DFT results

Q: What does r2SCAN+rVV10 give for a-Nb2O5–TiO2–BaO–SiO2 (41.8 mol% Nb2O5, 25.5 mol% TiO2, 18.4 mol% BaO, 14.2 mol% SiO2) (remark: a learned potential made the glass)?
A: The harmonic heat capacity (100 K) is 0.207 J/(g K), the harmonic heat capacity (150 K) is 0.307 J/(g K), the harmonic heat capacity (200 K) is 0.385 J/(g K), the harmonic heat capacity (250 K) is 0.443 J/(g K), the harmonic heat capacity (300 K) is 0.488 J/(g K) and the harmonic heat capacity (400 K) is 0.547 J/(g K).

Q: What does r2SCAN+rVV10 give for a-Al0.45B0.39Si0.16O0.69N0.59 (remark: a learned potential made the glass)?
A: The harmonic heat capacity (500 K) is 1.08 J/(g K) and the harmonic heat capacity (600 K) is 1.16 J/(g K).

Q: What does r2SCAN+rVV10 give for a-Ge37Te50Se13 (at.%) (remark: a learned potential made the glass)?
A: The harmonic heat capacity (500 K) is 0.244 J/(g K) and the harmonic heat capacity (600 K) is 0.245 J/(g K).

Task: estimate the r2SCAN+rVV10 result for a-Hf0.76Al0.18La0.06O1.28N0.4 (remark: a learned potential made the glass).
Answer: harmonic heat capacity (100 K) 0.119 J/(g K), harmonic heat capacity (150 K) 0.177 J/(g K), harmonic heat capacity (200 K) 0.223 J/(g K), harmonic heat capacity (250 K) 0.258 J/(g K), harmonic heat capacity (300 K) 0.285 J/(g K) and harmonic heat capacity (400 K) 0.319 J/(g K)

Task: estimate the r2SCAN+rVV10 result for a-SnO2–Ga2O3–ZnO (60.6 mol% SnO2, 29 mol% Ga2O3, 10.3 mol% ZnO) (remark: a learned potential made the glass).
Answer: harmonic heat capacity (500 K) 0.500 J/(g K) and harmonic heat capacity (600 K) 0.517 J/(g K)

Task: estimate the r2SCAN+rVV10 result for amorphous In67Ga33 oxide (remark: a learned potential made the glass).
Answer: harmonic heat capacity (100 K) 0.176 J/(g K), harmonic heat capacity (150 K) 0.255 J/(g K), harmonic heat capacity (200 K) 0.315 J/(g K), harmonic heat capacity (250 K) 0.360 J/(g K), harmonic heat capacity (300 K) 0.392 J/(g K) and harmonic heat capacity (400 K) 0.432 J/(g K)

Task: estimate the r2SCAN+rVV10 result for a-La2O3–Nb2O5 (63 mol% La2O3, 37 mol% Nb2O5) (remark: a learned potential made the glass).
Answer: harmonic heat capacity (100 K) 0.181 J/(g K), harmonic heat capacity (150 K) 0.257 J/(g K), harmonic heat capacity (200 K) 0.312 J/(g K), harmonic heat capacity (250 K) 0.350 J/(g K), harmonic heat capacity (300 K) 0.377 J/(g K) and harmonic heat capacity (400 K) 0.412 J/(g K)

Q: What does r2SCAN+rVV10 give for a-B56H44 (mass density 1.771 g cm⁻³) (remark: a learned potential made the glass; the glass is under strong stress)?
A: The harmonic heat capacity (100 K) is 0.198 J/(g K), the harmonic heat capacity (150 K) is 0.415 J/(g K), the harmonic heat capacity (200 K) is 0.707 J/(g K), the harmonic heat capacity (250 K) is 1.03 J/(g K), the harmonic heat capacity (300 K) is 1.34 J/(g K) and the harmonic heat capacity (400 K) is 1.87 J/(g K).

Task: estimate the r2SCAN+rVV10 result for a-Nb2O5–Ta2O5 (72 mol% Nb2O5, 28 mol% Ta2O5) (remark: a learned potential made the glass; the cells have voids).
Answer: harmonic heat capacity (100 K) 0.174 J/(g K), harmonic heat capacity (150 K) 0.259 J/(g K), harmonic heat capacity (200 K) 0.324 J/(g K), harmonic heat capacity (250 K) 0.373 J/(g K), harmonic heat capacity (300 K) 0.410 J/(g K) and harmonic heat capacity (400 K) 0.459 J/(g K)

Q: What does r2SCAN+rVV10 give for a-C38H24Si38 (mass density 2.109 g cm⁻³) (remark: a learned potential made the glass)?
A: The harmonic heat capacity (100 K) is 0.185 J/(g K), the harmonic heat capacity (150 K) is 0.365 J/(g K), the harmonic heat capacity (200 K) is 0.542 J/(g K), the harmonic heat capacity (250 K) is 0.702 J/(g K), the harmonic heat capacity (300 K) is 0.837 J/(g K) and the harmonic heat capacity (400 K) is 1.04 J/(g K).

Task: estimate the r2SCAN+rVV10 result for amorphous Zr53Ta47 oxide (remark: a learned potential made the glass).
Answer: harmonic heat capacity (500 K) 0.423 J/(g K) and harmonic heat capacity (600 K) 0.438 J/(g K)

Q: What does r2SCAN+rVV10 give for a-Al2O3–ZnO–In2O3 (28.9 mol% Al2O3, 51.9 mol% ZnO, 19.3 mol% In2O3) (remark: a learned potential made the glass)?
A: The harmonic heat capacity (500 K) is 0.605 J/(g K) and the harmonic heat capacity (600 K) is 0.628 J/(g K).

Q: What does r2SCAN+rVV10 give for amorphous Sb30P8Te62 (remark: a learned potential made the glass)?
A: The harmonic heat capacity (500 K) is 0.209 J/(g K) and the harmonic heat capacity (600 K) is 0.210 J/(g K).

Task: estimate the r2SCAN+rVV10 result for a-Si0.58Al0.42O0.77N0.68 (remark: a learned potential made the glass).
Answer: harmonic heat capacity (500 K) 0.981 J/(g K) and harmonic heat capacity (600 K) 1.04 J/(g K)

Q: What does r2SCAN+rVV10 give for a-HfO2–Nb2O5 (91.3 mol% HfO2, 8.7 mol% Nb2O5) (remark: a learned potential made the glass)?
A: The harmonic heat capacity (500 K) is 0.346 J/(g K) and the harmonic heat capacity (600 K) is 0.358 J/(g K).

Q: What does r2SCAN meta-GGA give for amorphous Ni54Co27Zr19 (remark: a learned potential made the glass)?
A: The harmonic heat capacity (100 K) is 0.229 J/(g K), the harmonic heat capacity (150 K) is 0.297 J/(g K), the harmonic heat capacity (200 K) is 0.330 J/(g K), the harmonic heat capacity (250 K) is 0.348 J/(g K), the harmonic heat capacity (300 K) is 0.358 J/(g K) and the harmonic heat capacity (400 K) is 0.369 J/(g K).